Simulation summary

GGA-PBEsol run on Fe5Al2Si in Fmmm (remark: doubtful) finished: spin polarization around the Fermi energy = 20.55 %
GGA-PBEsol run on infinite-layer SrCuO2 in P4/mmm, Fe substituting for Cu, 1 in 8 finished: spin polarization around the Fermi energy = -6.84 %, total spin magnetic moment of the cell = 3.466 μB, maximum local spin moment = 2.547 μB
r²SCAN+rVV10 run on V2WMoTe8 in Pmm2, No. 25, substitutional As impurity at the Te site (next to 2 Mo and 1 V), site fraction 1/16 (remark: doubtful: the average over energy may be far from the value at the Fermi level itself, and can even change the other way) finished: spin polarization around the Fermi energy = -14.63 %
GGA-PBEsol run on Zr3Fe in P4/mmm, (110) surface, 6.8 Å film finished: spin polarization around the Fermi energy = -10.63 %
GGA-PBEsol run on (100) anti-ThCr2Si2-type Gd2BiO2 surface, 5.8 Å thick layer (remark: doubtful) finished: spin polarization around the Fermi energy = -16.89 %
GGA-PBEsol run on CrRu2Sn in R-3m, No. 166, substitutional Fe impurity at the Cr site, site fraction 1/8 finished: spin polarization around the Fermi energy = -0.55 %, total spin magnetic moment of the cell = 2.299 μB, maximum local spin moment = 3.152 μB
r²SCAN run on MnFePd2Ni4 in P4/mmm, No. 123, substitutional Cu impurity at the Pd site (next to 4 Fe and 8 Ni), 25% Cu doping, +0.5% biaxial strain in the (001) plane (remark: doubtful: the average over energy may be far from the value at the Fermi level itself, and can even change the other way) finished: spin polarization around the Fermi energy = -45.11 %
GGA-PBEsol run on EuHg in Pm-3m, No. 221, neutral Hg vacancy defect, supercell size: 32 atoms finished: spin polarization around the Fermi energy = 79.97 %, total spin magnetic moment of the cell = 112.7 μB, maximum local spin moment = 6.874 μB
r²SCAN run on copper aluminate in Fddd, No. 70, substitutional Ge impurity at the Cu site, site fraction 1/4 finished: spin polarization around the Fermi energy = -78.79 %, total spin magnetic moment of the cell = 1 μB, maximum local spin moment = 0.325 μB
r²SCAN run on Co3Ni3Cu4 in P3m1, No. 156 (remark: doubtful) finished: spin polarization around the Fermi energy = -54.94 %
GGA-PBEsol run on Ba4FeCuO4F4 in Cmmm, No. 65 (remark: doubtful) finished: spin polarization around the Fermi energy = -29.48 %
r²SCAN run on MnPt2Ni9, (0001)-oriented slab, approximately 12 Å thick, {111} in cubic notation, with palladium replacing the outermost nickel finished: spin polarization around the Fermi energy = -56.49 %, maximum local spin moment = 3.942 μB
r²SCAN+D3(BJ) run on elpasolite Rb2NaTiF6, substitutional O impurity at the F site, site fraction 1/24 finished: spin polarization around the Fermi energy = 62.07 %, total spin magnetic moment of the cell = 2.999 μB, maximum local spin moment = 0.765 μB
GGA-PBEsol run on YbVO3 in Pnma, No. 62 finished: spin polarization around the Fermi energy = 55.72 %
r²SCAN run on Au5Ag2Zn5 in C2/m, No. 12, substitutional Co impurity at the Au site (next to 4 Ag, 2 Au and 6 Zn), site fraction 1/15 finished: spin polarization around the Fermi energy = -2.62 %, total spin magnetic moment of the cell = 1.785 μB, maximum local spin moment = 1.879 μB
GGA-PBEsol run on (100) Fe2Pd8Sb surface in C2/m, No. 12, 6.7 Å thick layer (remark: doubtful) finished: spin polarization around the Fermi energy = -44.97 %
r²SCAN run on CsCl-type CoFe finished: spin polarization around the Fermi energy = -44.81 %, maximum local spin moment = 3.024 μB; vs experiment: ordered moment 2.8 μB (for Fe, ordered alloy, approximate, neutron diffraction and magnetization)
GGA-PBEsol run on W3MoC4, (100) film, about 7 Å thick ({11-20} on the underlying hexagonal axes), with Cr for the outermost Mo (remark: doubtful) finished: spin polarization around the Fermi energy = -0.22 %, maximum local spin moment = 0.399 μB
GGA-PBEsol run on perovskite LaNiO3 in R-3c, No. 167, substitutional Na impurity at the La site, site fraction 1/8 finished: spin polarization around the Fermi energy = -6.34 %
r²SCAN+rVV10 run on (110) Zr2Ti2CrN5 surface in I4/mmm, No. 139, 4.4 Å thick layer finished: spin polarization around the Fermi energy = -3.42 %, maximum local spin moment = 3.001 μB
r²SCAN run on (100) EuRh2Ge2 surface in I4/mmm, No. 139, 4.1 Å thick layer finished: spin polarization around the Fermi energy = 44.52 %, maximum local spin moment = 6.862 μB
r²SCAN run on (101) V3Fe2 surface in P4/mmm, No. 123, 11.2 Å thick layer (remark: doubtful: two programs disagree under PBEsol) finished: spin polarization around the Fermi energy = 4.98 %
GGA-PBEsol run on La3Al2O7 in I4/mmm, No. 139, substitutional Ce impurity at the La site (9-fold site), site fraction 1/12 finished: spin polarization around the Fermi energy = 34.92 %, total spin magnetic moment of the cell = 1.871 μB, maximum local spin moment = 0.946 μB
HSE run on (101) Nb5Mo4Fe surface in P4/mmm, No. 123, 9.3 Å thick layer finished: spin polarization around the Fermi energy = 5.27 %